Computed values

SrCaPb [Pnma, no. 62] was studied in optB86b-vdW, where its net magnetic moment equals 0.00 μB per atom. Within HSE, Mg32SnC15 [Im-3m, no. 229] is found to have a net magnetic moment of 0.00 μB per atom. Within r²SCAN, Ca2GaAl [Cmcm] is found to have a net magnetic moment of 0.00 μB per atom. Pd2PbBi [Cmc21, no. 36] was studied in r²SCAN, where its net magnetic moment equals 0.00 μB per atom.